{"formula": "La2CF2", "sg": "No. 164", "xc": "DFT-r2SCAN", "basal-plane hole effective mass [m_0]": 4.7, "hole effective mass along the c axis [m_0]": 11}
{"formula": "CaAl2Br8", "sg": "No. 12", "xc": "r²SCAN+rVV10", "effective hole mass parallel to b [m_0]": 2.8, "hole effective mass along [101] [m_0]": 7.2, "mh at 21° to [001] [m_0]": 11}
{"formula": "Li2MnSiO4(CO3)", "sg": "No. 11", "xc": "r²SCAN+U", "effective hole mass parallel to b [m_0]": 1.4, "hole effective mass at 7 degrees from the crystallographic a direction [m_0]": 20}
{"formula": "RbScSnCl6", "sg": "No. 149", "xc": "r²SCAN+rVV10", "basal-plane hole effective mass [m_0]": 8.6, "hole effective mass along the c axis [m_0]": 13}
{"formula": "In2SnS4", "sg": "Cmcm", "xc": "DFT-r2SCAN", "a-axis hole mass mh,a [m_0]": 0.21, "effective hole mass parallel to b [m_0]": 0.73, "hole effective mass along the c axis [m_0]": 1.3}
{"formula": "Ce3As2N2", "sg": "No. 12", "xc": "DFT-r2SCAN", "mh at 15° to [001] [m_0]": 0.64, "effective hole mass parallel to b [m_0]": 1.8, "hole effective mass at 15 degrees from the direction perpendicular to the bc plane [m_0]": 2.4}
{"formula": "BaSrMg2F8", "sg": "No. 82", "xc": "DFT-r2SCAN", "basal-plane hole effective mass [m_0]": 9.4, "hole effective mass along the c axis [m_0]": 16}
{"formula": "Ba5Ir2O9", "sg": "P321", "xc": "DFT-r2SCAN", "basal-plane hole effective mass [m_0]": 6.1, "hole effective mass along the c axis [m_0]": 12}
{"formula": "MgSb4Se7", "sg": "No. 12", "xc": "r²SCAN+rVV10", "effective hole mass parallel to b [m_0]": 0.27, "hole effective mass at 3 degrees from the crystallographic a direction [m_0]": 0.62, "hole effective mass at 3° from the normal to the ab plane [m_0]": 0.80}
{"formula": "Sc2O2(SeO3)", "sg": "No. 14", "xc": "DFT-r2SCAN", "effective hole mass parallel to b [m_0]": 4.1, "hole effective mass along the c axis [m_0]": 7.5, "hole effective mass along a* [m_0]": 11}
{"formula": "Na2CaThF8", "sg": "No. 119", "xc": "DFT-r2SCAN", "basal-plane hole effective mass [m_0]": 4.8, "hole effective mass along the c axis [m_0]": 2.9}
{"formula": "RbK2TlI4", "sg": "No. 10", "xc": "r²SCAN+rVV10", "hole effective mass at 14° from the normal to the ab plane [m_0]": 1.7, "effective hole mass parallel to b [m_0]": 4.4, "hole effective mass at 14 degrees from the crystallographic a direction [m_0]": 6.4}
{"formula": "RbK2GdTa2O8", "sg": "No. 164", "xc": "DFT-r2SCAN", "basal-plane hole effective mass [m_0]": 6.7, "hole effective mass along the c axis [m_0]": 6.0}
{"formula": "Mg2TaN3", "sg": "No. 15", "xc": "DFT-r2SCAN", "hole effective mass at 26 degrees from the crystallographic a direction [m_0]": 0.40, "hole effective mass at 26° from the normal to the ab plane [m_0]": 0.78, "effective hole mass parallel to b [m_0]": 1.3}
{"formula": "Y2Mo4O15", "sg": "P21/c", "xc": "DFT-r2SCAN", "a-axis hole mass mh,a [m_0]": 6.4, "effective hole mass parallel to b [m_0]": 14, "effective mass of holes along c* [m_0]": 37}
{"formula": "RbNp2F7", "sg": "No. 65", "xc": "DFT-r2SCAN", "hole effective mass along the c axis [m_0]": 22}
{"formula": "PbAsF5", "sg": "No. 1", "xc": "DFT-r2SCAN", "hole effective mass at 22° from [110] [m_0]": 1.5, "hole effective mass at 17° from [1−11] [m_0]": 3.1, "hole effective mass at 22° from [011] [m_0]": 5.2}
{"formula": "BaMg5Bi4", "sg": "No. 164", "xc": "r²SCAN+rVV10", "basal-plane hole effective mass [m_0]": 0.85, "hole effective mass along the c axis [m_0]": 0.14}
{"formula": "Na3La2YSe6", "sg": "No. 12", "xc": "r²SCAN+rVV10", "hole effective mass at 18° from [10−1] [m_0]": 0.80, "hole effective mass at 23° from [101] [m_0]": 2.0, "effective hole mass parallel to b [m_0]": 2.1}
{"formula": "CsBa2SnS4Cl", "sg": "No. 140", "xc": "r²SCAN+rVV10", "basal-plane hole effective mass [m_0]": 2.6, "hole effective mass along the c axis [m_0]": 0.94}
{"formula": "CsZnAlF6", "sg": "No. 74", "xc": "DFT-r2SCAN", "effective hole mass parallel to b [m_0]": 1.3, "a-axis hole mass mh,a [m_0]": 9.0, "hole effective mass along the c axis [m_0]": 11}
{"formula": "Ra2LaPaO6", "sg": "No. 12", "xc": "DFT-r2SCAN", "mh at 9° to [001] [m_0]": 1.0, "effective hole mass parallel to b [m_0]": 1.1, "hole effective mass at 9 degrees from the direction perpendicular to the bc plane [m_0]": 2.7}
{"formula": "InRhCl6", "sg": "No. 5", "xc": "r²SCAN+rVV10", "hole effective mass at 7 degrees from the direction perpendicular to the bc plane [m_0]": 1.6, "mh at 7° to [001] [m_0]": 2.2, "effective hole mass parallel to b [m_0]": 13}
{"formula": "Cs4Cu3F10", "sg": "No. 5", "xc": "DFT-r2SCAN", "effective hole mass parallel to b [m_0]": 1.8}
{"formula": "In2SnBr6", "sg": "No. 146", "xc": "r²SCAN+rVV10", "basal-plane hole effective mass [m_0]": 5.2, "hole effective mass along the c axis [m_0]": 1.1}
{"formula": "RbBrCl3", "sg": "No. 1", "xc": "r²SCAN+rVV10", "hole effective mass at 5 degrees from the direction perpendicular to the bc plane [m_0]": 1.3, "hole effective mass at 4° from the b axis [m_0]": 15}
{"formula": "BaBiAuTe3", "sg": "No. 11", "xc": "r²SCAN+rVV10", "effective hole mass parallel to b [m_0]": 0.28, "hole effective mass at 2 degrees from the crystallographic a direction [m_0]": 5.4, "hole effective mass at 2° from the normal to the ab plane [m_0]": 26}
{"formula": "Ba6Zn7F26", "sg": "No. 12", "xc": "DFT-r2SCAN", "effective hole mass parallel to b [m_0]": 3.1, "hole effective mass along the c axis [m_0]": 24}
{"formula": "La2SiO4(CN2)", "sg": "No. 2", "xc": "DFT-r2SCAN", "hole effective mass at 4 degrees from the crystallographic a direction [m_0]": 0.64, "hole effective mass at 6° from the normal to the ac plane [m_0]": 3.5, "hole effective mass at 6° from the normal to the ab plane [m_0]": 20}
{"formula": "Sr2Co(SeO3)3", "sg": "No. 2", "xc": "r²SCAN+U", "hole effective mass at 20° from the b axis [m_0]": 11, "hole effective mass at 14° from [011] [m_0]": 25}
{"formula": "MgSO4", "sg": "Pnma", "xc": "DFT-r2SCAN", "a-axis hole mass mh,a [m_0]": 1.6, "hole effective mass along the c axis [m_0]": 2.3, "effective hole mass parallel to b [m_0]": 17}
{"formula": "MgVSiO5", "sg": "No. 1", "xc": "r²SCAN+U", "hole effective mass at 5 degrees from the crystallographic a direction [m_0]": 3.4, "hole effective mass at 20° from the normal to the ac plane [m_0]": 23}